Calculated properties

L12 CrNi3, ε_[001] = +2%, uniaxial; HSE06; computed bandgap: 0.0 eV
LiAgIn2Se4 (space group I-4, tetragonal); PBEsol (remark: doubtful); mean clamped-ion dielectric constant: 7.844; long-wavelength index of refraction (isotropic average): 2.801
Cd2Zn3STe4 (space group R3m, rhombohedral); PBEsol+U (remark: doubtful: the gap is so narrow that the bands may be inverted); harmonic mean of the directional hole effective masses: 0.160 m₀
CaTc2O8 (space group P-3m1, trigonal); vdW-DF2; min. optical phonon freq. at Γ (imag. as negative): 28.03 cm⁻¹
magnesium boronitride (space group P4/mmm, tetragonal), ε_[001] = +1%, uniaxial; r²SCANh; computed minimum direct energy gap: 1.598 eV; strain energy per atom: 0.852 meV per atom; uniaxial stress (tension positive): 2.759 GPa
GaBP2 (space group Cm); M11-L; harmonic mean of the directional hole effective masses: 0.333 m₀
Ba2ZrNbO6 (space group Fm-3m, cubic); SevenNet-0 (machine-learned potential) (remark: without LO-TO splitting); highest optical phonon frequency at Γ: 653 cm⁻¹
Cs2NaRhF6 (space group Fm-3m, cubic), +1.5% (001) biaxial strain; r2SCAN; average volume per atom: 17 Å^3/atom
Ti2TaRh3 (space group P4/mmm, tetragonal); SevenNet-l3i5 (machine-learned potential); bulk modulus: 154 GPa
Cd2Hg5Te7 (space group R3m, rhombohedral); r2SCAN; min. optical phonon freq. at Γ (imag. as negative): 13.35 cm⁻¹; mean phonon thermal conductivity κph at a temperature of 300 K: 1.060 W/m·K; κph(300 K) perpendicular to the c axis: 1.081 W/m·K; κL,c(300 K): 1.018 W/m·K; average κL at 300 K (isotopically pure): 1.064 W/m·K
BaRhAg2 (space group R-3m, rhombohedral); PBEsol; c13: 17.09 GPa; c33: 84.19 GPa; c44: 8.78 GPa; polarization-averaged intraband plasma energy: 3.877 eV; ωp (basal plane): 4.415 eV; ħω_p,c: 2.474 eV
B2NP (space group P-4m2, tetragonal); GW (G0W0 from PBE); computed bandgap: 1.3 eV
ordered Ba0.75Sr0.25Sn2 (space group Pmn2_1, orthorhombic); r2SCAN (remark: doubtful: the gap is so narrow that the bands may be inverted); harmonic mean of the directional hole effective masses: 0.209 m₀
VCo3Al2 (space group P4/mmm, tetragonal), lattice parameters set to VCo3Ga2 values; HSEsol (remark: without LO-TO splitting); highest optical phonon frequency at Γ: 390 cm⁻¹
NbCu5 (space group Cmmm, orthorhombic); HSE06; average volume per atom: 13 Å^3/atom
ZrP2O6F2 (space group P-3m1, trigonal); TPSS (remark: doubtful: it includes the strain energy of another functional's geometry); enthalpy of formation: -2.7 eV per atom